{"compound": "Rh(111) surface carrying 16.1 adsorbed oxygen atoms per nm², with no termination before adsorption", "system": "0.75 nm² cell", "method": "r2SCAN+rVV10", "remark": "r2SCAN+rVV10's magnetism here may be an artefact; this method missed its lab check on level shifts", "vacuum level relative to the Fermi level [eV]": 6.70, "Φ(modified) − Φ(unmodified) [eV]": 1.46}
{"compound": "wurtzite GaN", "space_group": "P63mc", "system": "vacancy of N next to interstitial H, charge +2", "method": "DFT-r2SCAN", "remark": "the H fills the vacancy", "q_Bader(Ga) averaged over 3 atoms 2.1 Å from the defect center [e]": 1.52, "Q_Ga (Bader, single atom at r = 2.4 Å from the defect centre) [e]": 1.53, "q_Bader(N) averaged over 3 atoms 3.1 Å from the defect center [e]": -1.59, "q_Bader(N) averaged over 8 atoms 3.2 Å from the defect center [e]": -1.59, "Q_Ga (Bader, single atom at r = 3.2 Å from the defect centre) [e]": 1.63, "Q_N (Bader, single atom at r = 3.3 Å from the defect centre) [e]": -1.60}
{"compound": "one Ir atom filling a single Si vacancy 0.6 Å beneath the Co/Si-terminated (100) facet of CoSi", "method": "rev-vdW-DF2", "remark": "this method missed its lab check on pure metals; the clean slab may be magnetic", "formation energy of substitutional Ir on the Si site (referenced to the elemental solids) [eV]": 1.88}
{"compound": "bare W(110) surface", "system": "band of the rock of CH3 bonded to N (the 2nd highest in wavenumber of 3 such; one mode per cell) at the reacting site after the step SiMe3(NMe2) → SiMe3* + NMe2*, 1.1 nm² cell", "method": "rev-vdW-DF2", "remark": "such values missed their lab check in r2SCAN+rVV10; the product may have lower forms", "harmonic vibrational wavenumber ν̃ [cm^-1]": 1092}